Formula	Symmetry	System	Theory	Remark	Result
HF attack on a Sc(OH)F(H2O)-OSc(OH)2(H2O) cluster representing Sc2O3 with Sc–O bond rupture in aqueous medium	-	extra explicit waters: 3, etchant: 1 M, path: new group binds to the metal first	PBE0-D3(BJ)/SMD//B3LYP-D4	this method missed its lab check; includes the metal's uptake of water; the metal may hold too few waters; forms with a further bridge, which can be much lower, were left out	relative Gibbs energy of the pre-reactive complex (25 °C, separated reactants as zero) -65.1 kJ mol⁻¹; free energy of the Sc–F bond-forming transition state TS1 relative to the isolated reactants at 25 °C -25.4 kJ mol⁻¹; intermediate free energy referenced to the free reactants (bond not yet broken, entering group other than water bonded to the metal, 25 °C) -90.2 kJ mol⁻¹; ΔG‡(TS2) with respect to the separated reactants for Sc–O bond scission at 25 °C -44.6 kJ mol⁻¹; free energy of the product complex with respect to the isolated reactants at 25 °C -79.3 kJ mol⁻¹
Sn:ZrO2, tetragonal P42/nmc, 3.12% cation-site substitution with 1.56% O-site vacancies that are not charge-compensated	-	relaxed lattice parameters and positions (zero stress), one Zr31SnO63 SQS, no configurational averaging	r2SCAN+rVV10	this method missed its lab check	energy above the polar orthorhombic phase (Pca2_1) 17.9 meV per formula unit
amorphous Si3N4 with 4.3×10¹⁴ cm⁻² NH2 and 4.3×10¹⁴ cm⁻² NH	-	reaction Ru(chd)(CO)3 → Ru(chd)(CO)2* + CO (Ru(chd)(CO)3 = tricarbonyl(1,3-cyclohexadiene)ruthenium), lateral cell area: 1.16 nm²	ωB97M-V//r2SCAN+rVV10	r2SCAN+rVV10 missed its lab check on barriers; its edge-sharing tetrahedra may be unusually reactive; one patch of a glass that a learned potential made; the slab has a lower form	activation energy from the adsorbed state 1.62 eV; ΔETS (vs. separated reactants) 0.76 eV
clean GaAs(111)B-2×2	-	neutral Si atom on Ga's site, 1.66 nm² cell	rev-vdW-DF2//r2SCAN+rVV10	r2SCAN+rVV10 missed its lab check; its electronic state is in doubt	subsurface segregation energy from layer 6 to layer 2, negative if favored -0.17 eV
amorphous In-Ga-Zn oxide (In:Ga:Zn = 1:1:4)	-	O atom (bonded to 1 In and 3 Zn; 2.76 Å from the defect) at interstitial H (charge -1; as H on metal; nearest metals Zn at 1.7 Å, Zn at 1.7 Å, In at 2.8 Å, Ga at 3.0 Å and Zn at 3.4 Å)	HSE06 on r2SCAN geometries	such values missed their lab check; a learned potential made the glass; usually not the lowest form at this charge	C_Q(¹⁷O) 2.11 MHz
pristine W(110)	-	tetrakis(tert-butoxo)hafnium adsorbed on a full inhibitor layer of trimethoxy(propyl)silane (bound by Si(nPr)(OMe)3 → SiC5H13O2* + CH2O* + ½ H2; 2.0 per nm²), 1.48 nm² supercell, gas pressure 10 Pa	transition-state theory on optB88-vdW//r2SCAN+rVV10	not checked against measurements; with estimated vibrations	log10 θeq of the intact molecule at 250 °C, neglecting reactions -4.3
gaseous ZrCl3(StBu)⁺	-	doublet, cation of: (tert-butanethiolato)trichlorozirconium	ωB97X-D3(BJ)	-	shortest Zr–Cl bond length (central atom to ligand) 2.271 Å; longest center-to-ligand Zr–Cl distance 2.288 Å; Zr–S separation 2.605 Å; minimum bond angle θ(Cl–Zr–Cl) 111 °; ∠(Cl–Zr–Cl)_max 116 °; minimum bond angle θ(Cl–Zr–S) 98 °
Se-doped GaAs (F-43m, 8.1×10²⁰ cm⁻³, 3.7% of As sites substituted)	-	neutral dopants in a periodic supercell, undoped r2SCAN lattice parameters, without SOC	HSE06 on r2SCAN geometries	this method missed its lab check	computed electron-induced band gap change in the pristine host (jellium model, equal carrier density) -0.040 eV
amorphous HfO2 film surface with an areal OH density of 6.7/nm²	-	reaction O-H* + Hf(MeCp)2Me(OMe) → O-Hf(MeCp)2(OMe)* + CH4 (Hf(MeCp)2Me(OMe) = methoxo(methyl)bis(methylcyclopentadienyl)hafnium) at a full inhibitor layer of (dimethylamino)trimethylsilane (bound by SiMe3(NMe2) + H* → SiC3H9* + C2H7N; 2.5 per nm²), lateral cell area: 1.19 nm²	rev-vdW-DF2//r2SCAN+rVV10	not checked against measurements; a spectator ligand has slipped on or left its metal; one patch of a glass that a learned potential made	ΔETS (vs. separated reactants) 1.95 eV; activation energy from the adsorbed state 2.62 eV; transition-state destabilization by the inhibitor (positive if raised), inhibited minus uninhibited surface at their respective best sites 2.35 eV
Y-doped ferroelectric orthorhombic ZrO2 (Pca2_1, 12.5% of cation sites) with charge-compensating vacancies on 3.12% of the O sites and the dopants successively filling adjacent cation planes perpendicular to the a axis	-	fully relaxed Zr28Y4O62 supercell, single-domain, x_1 along the long axis and x_3 along P, with P referenced to fluorite	DFT-PBEsol	not checked against measurements; the polar phase is strongly distorted	stiffness matrix element C11 322 GPa; stiffness matrix element C22 384 GPa; stiffness matrix element C33 369 GPa; stiffness matrix element C23 124 GPa; stiffness matrix element C13 103 GPa; stiffness matrix element C12 121 GPa
transition state of the gas-phase reaction CoCp(CO) + Si(NH2)4 → CoH(NHSi(NH2)3)Cp(CO)	-	singlet path; second reactant: a molecular model of an amino group; surface modeled: silicon nitride	ωB97X-D3(BJ)	-	breaking hydrogen–nitrogen bond distance 1.58 Å; breaking-bond H-N MBO 0.22; length of the developing cobalt–hydrogen bond 1.45 Å; MBO of the forming Co–H bond 0.67; length of the developing cobalt–nitrogen bond 1.92 Å; MBO of the forming Co–N bond 0.67
Cl segregated at the Σ5 (310)[001] symmetric tilt grain boundary in fcc Ir	-	solute on the roomiest Ir site, 0.94 nm² of boundary per solute atom	DFT (r2SCAN)	this method missed its lab check	segregation energy from substitutional solution in bulk iridium (negative when the solute is bound) -2.32 eV
Al(CH3CH(CH2)CH3)2(Me-amd)* → Al(CH3CH(CH2)CH3)2* + Me-amd* on the Al/Rh-terminated RhAl(110) surface	-	Me-amd: N,N'-dimethylacetamidinate	harmonic transition-state theory on optB88-vdW//rev-vdW-DF2	the same calculation in rev-vdW-DF2 missed its lab check on barriers	log10 of the rate constant of the forward reaction in s⁻¹ at 200 °C 11.2; log10 of the rate constant of the forward reaction in s⁻¹ at 300 °C 11.5; log10 of the rate constant of the forward reaction in s⁻¹ at 400 °C 11.8; log10 of the backward rate constant in site⁻¹ s⁻¹ at 300 °C and unit coverages 8.2; log10 of the reactive sticking coefficient at 300 °C 0.0
an extra Sn atom in amorphous SiOₓ with x = 1.5	-	charge 0, mean over cells	DFT (r2SCAN)	not checked against measurements; the glass is a bond-switching model; an electronic state is unsure	overall barrier to travel 10 Å from the most stable position 1.60 eV
diamond cubic Si	Fd-3m	Zn on Si's site next to a vacancy of Si, charge -2, spin 1, about C3v symmetry, nucleus: Zn with 3 Si at 2.38 Å, part of the defect, 3.58 Å from the atom with the most spin	hybrid DFT (HSE06)	-	CQ(⁶⁷Zn) 52.9 MHz; asymmetry parameter of the electric-field-gradient (EFG) tensor 0.00; Voronoi spin population of the atom 0.008 electrons; s-orbital spin population in the atom's PAW sphere -0.003 electrons; local p-channel spin population (PAW-sphere projection) 0.002 electrons; d-orbital spin population in the atom's PAW sphere 0.009 electrons
InGaZnO4 (amorphous)	-	O atom (neighbours Zn at 2.01 Å (which has 5 O), In at 2.08 Å (5 O), In at 2.16 Å (5 O), Ga at 2.16 Å (4 O); 2.57 Å from the defect) at an O vacancy holding one H (charge +1; as H on metal; the missing O was bonded to 1 In, 2 Ga and 1 Zn; nearest metals Ga at 1.9 Å, Zn at 2.1 Å, In at 2.3 Å, Ga at 2.5 Å and Ga at 2.9 Å)	DFT (r2SCAN)	such values missed their lab check; a learned potential made the glass	C_Q(¹⁷O) -1.94 MHz; EFG tensor asymmetry 0.13
α-cristobalite SiO2(101) with 4.9 single silanols per nm²	-	reaction Hf-O-H* + HfCl4 → Hf-O-HfCl3* + HCl (next cycle's ligand exchange; following O-H* + HfCl4 → O-HfCl3* + HCl and then O-HfCl3* + H2O → O-HfCl2(OH)* + HCl and then O-HfCl2(OH)* + H2O → O-HfCl(OH)2* + HCl and then O-HfCl(OH)2* + H2O → O-Hf(OH)3* + HCl; the grafted Hf is bonded to one O and one OH of the surface), 1.63 nm² cell	HSE06-D3(BJ)//r2SCAN+rVV10	r2SCAN+rVV10 missed its lab check on barriers; a lower path may exist	activation barrier relative to the adsorbed state 1.32 eV; relative energy of the transition state (zero = separated reactants) -0.68 eV; ΔE‡_rev (adsorbed products) 0.13 eV; overall reaction barrier, maximum energy rise from any state to a subsequent state, including product desorption 1.32 eV
the reaction CHC* → C2* + H* on Cu(111)	-	-	harmonic transition-state theory on RPBE//rev-vdW-DF2	-	log10 of the rate constant of the forward reaction in s⁻¹ at 200 °C -1.8; log10 of the rate constant of the forward reaction in s⁻¹ at 300 °C 0.8; log10 of the rate constant of the forward reaction in s⁻¹ at 400 °C 2.6; log10 of the backward rate constant in site⁻¹ s⁻¹ at 300 °C and unit coverages 5.8
molybdenum (Mo)	Im-3m, No. 229	substitutional Mn atom	r2SCAN + defect scattering theory	it's magnetic in only some functionals	residual resistivity increase per at.% of defects, dilute limit 3.76 μΩ cm per at.%
CsCl-type RuAl Σ3 (11-1)/(-1-15)[1-10] asymmetric tilt boundary	-	-	r2SCAN + Landauer transport	this method missed its lab check on pure metals' clean boundaries	resistance-area product 1.11 fΩ m²; average electron reflection coefficient, incident from the (11-1) grain 61.1 %; average electron reflection coefficient, incident from the (-1-15) grain 58.4 %; Landauer–Büttiker conductance per unit area 0.5399 ×10¹⁵ S/m²
amorphous Ga2O3	-	O atom (bonded to 3 Ga at 1.86 to 1.96 Å) (the lower in coupling of 2 such), defect-free, quenched sample 3	DFT (r2SCAN)	such values missed their lab check; a learned potential made the glass	C_Q(¹⁷O) 4.93 MHz; EFG tensor asymmetry 0.44
isolated neutral Zr–Tl atom pair	-	head-on impact, CM-frame energies, lowest electronic state obtained	scalar-relativistic Hartree-Fock	not checked against measurements	distance of closest approach r0 at E = 300 eV 0.987 Å; distance of closest approach r0 at E = 1000 eV 0.738 Å; distance of closest approach r0 at E = 3000 eV 0.536 Å
wurtzite GaN with Gd on 8.33% of the cation sites	-	(0001) film at +2% biaxial strain, one quasi-random Ga44Gd4N48 cell, uniform polarization reversal through the layered hexagonal structure	HSE06 on r2SCAN+rVV10 geometries	not checked against measurements	activation barrier for ferroelectric switching 429.4 meV per formula unit
w-AlN:Sc with Sc at 16.7% of cation sites	-	(0001) film, εxx = εyy = -2%, single SQS cell (Al40Sc8N48), single ferroelectric domain	DFT-PBEsol	not checked against measurements	piezoelectric strain coefficient d33,f of a clamped thin film, normal to the film plane 4.77 pm/V